Calculations on the reaction H* + H* → H2(g) (recombinative desorption) at the two atoms of the upper terrace's last dimer (Si-H and Si-H) on otherwise bare Si(001)-2×1 surface with rebonded SB-type steps (4.73 nm² cell) with transition-state theory on RPBE//r2SCAN+rVV10 (remark: r2SCAN+rVV10 missed its lab check on barriers; the steps were kept buckled, though a level form with spins is lower in some methods) yield a log10 of the rate constant of crossing the barrier in s⁻¹ (400 °C) of -2.9, a log10 of the rate constant of crossing the barrier in s⁻¹ (600 °C) of 0.9, a log10 of the rate constant of crossing the barrier in s⁻¹ (800 °C) of 3.3 and a log10 of the rate constant of crossing the barrier in s⁻¹ (1000 °C) of 4.9. Calculations on the etch step (*O)3Hf(OH) + HF(g) + H2O(g) → (*O)3HfF + H2O(g) + H2O(g) (HF replacing OH, with H2O as the proton's relay; Hf in place of the reacting Si atom) on α-cristobalite SiO2(101) with 4.9 single silanols per nm² (1.63 nm² cell) with transition-state theory on HSE06-D3(BJ)//r2SCAN+rVV10 with a ωB97M-V cluster correction (remark: r2SCAN+rVV10 missed its lab check on barriers; a barrierless path may exist; the products lie above the transition state; the saddle may be that of another motion) yield a log10 of the rate constant of crossing the barrier in s⁻¹ (from an intermediate, 25 °C) of 2.1, a log10 of the rate constant of crossing the barrier in s⁻¹ (from an intermediate, 250 °C) of 7.1 and a log10 of the rate constant of crossing the barrier in s⁻¹ (from an intermediate, 600 °C) of 9.8. Calculations on the etch step (*Si)GeCl3 → *SiCl + GeCl2(g) (GeCl2 leaving; once the site has reacted with 2 HCl) on Cl-covered Si₀.₅Ge₀.₅(100) surface (2×1, 1 Cl on each dimer atom) (at the Ge that starts bonded to Cl at 2.15, Cl at 2.16, Cl at 2.16 and Si at 2.45 Å, whose 2.16 Å bond breaks, whose 2.45 Å bond breaks, 1.22 nm² cell) with transition-state theory on RPBE//r2SCAN+rVV10 (remark: r2SCAN+rVV10 missed its lab check on barriers; includes the strain of a crowded layer; one random arrangement of the alloy) yield a log10 of the rate constant of crossing the barrier in s⁻¹ (25 °C) of 2.7, a log10 of the rate constant of crossing the barrier in s⁻¹ (250 °C) of 7.1 and a log10 of the rate constant of crossing the barrier in s⁻¹ (600 °C) of 9.4.